{"compound": "tetragonal Al4Ir5W(101) surface", "space_group": "P4/mmm", "system": "11.4 Å film", "method": "optB88-vdW", "average DOS within approximately ±0.2 eV of the Fermi level [states/eV per atom]": 0.392}
{"compound": "Al3Hf3Pd2Rh", "system": "film with its surfaces parallel to the (10-10) planes, about 12 Å thick (on the ordered crystal's own axes), with Ag for the outermost Pd", "method": "DFT-PBEsol", "average DOS within approximately ±0.2 eV of the Fermi level [states/eV per atom]": 0.739}
{"compound": "monoclinic SZn2Zr4(010) surface", "space_group": "C2/m", "system": "9.4 Å film", "method": "DFT-HSE06", "average DOS within approximately ±0.2 eV of the Fermi level [states/eV per atom]": 0.680}
{"compound": "hexagonal C2GaGeTa4(11-20) surface", "space_group": "P-6m2", "system": "7.9 Å film", "method": "r2SCAN+SOC", "average DOS within approximately ±0.2 eV of the Fermi level [states/eV per atom]": 0.451}